DFT results

## α-cristobalite SiO2(101) with a single-silanol surface concentration of 4.9 × 10¹⁴ cm⁻², reaction Zr-O-H* + Zr(NMe2)4 → Zr-O-Zr(NMe2)3* + HNMe2 (next cycle's ligand exchange; following O-H* + ZrCl4 → O-ZrCl3* + HCl and then O-ZrCl3* + H2O → O-ZrCl2(OH)* + HCl and then O-ZrCl2(OH)* + H2O → O-ZrCl(OH)2* + HCl and then O-ZrCl(OH)2* + H2O → O-Zr(OH)3* + HCl; the grafted Zr is bonded to one O and one OH of the surface), 1.63 nm² surface cell
HSE06-D3(BJ)//r2SCAN+rVV10 results
remark: not checked against measurements
reactant adsorption energy (negative if bound): -2.00 eV
final-state energy with the by-product desorbed, referenced to the isolated reactants: -1.53 eV
ΔE_rxn (separated reactants → separated products, best site found): -1.78 eV
reaction energy from isolated reactants to adsorbed products (before desorption): -2.87 eV
E_des of the gas-phase product: 1.34 eV